Computed values

At the PBE0-D3(BJ) on r2SCAN+rVV10 geometries level, the reaction Si-O + HBr → Si-Br + H-O of one molecule with one Si-O bond in amorphous La2Si2O7 (at one 1.66 Å bond picked as typical, with the attacked Si bonded to 4 O, and the leaving O to 2 Si at an angle of 118° to the bond) (remark: a learned potential made the glass; the highest of 3 saddles; a higher saddle may lie on the way) shows a calculated Γ-point band gap of the cell at the transition state of 6.72 eV. At the PBE0-D3(BJ) on r2SCAN+rVV10 geometries level, the reaction P-O + HBr → P-Br + H-O of one molecule with one P-O bond in B- and P-doped silica glass with B:P:Si = 3:2:14 (simulated as Si₂₈B₆P₄O₇₅) (at one 1.56 Å bond picked as typical, with the attacked P bonded to 4 O, and the leaving O to 1 P and 1 Si at an angle of 143° to the bond) (remark: the glass is a bond-switching model) shows a calculated HOMO–LUMO gap at Γ of the initial molecule-free cell of 7.73 eV, a calculated supercell band gap at Γ with the unreacted molecule nearby of 7.03 eV, a calculated Γ-point band gap of the cell at the transition state of 5.34 eV and a calculated Γ-point electronic gap of the cell in the reaction's final state of 7.46 eV.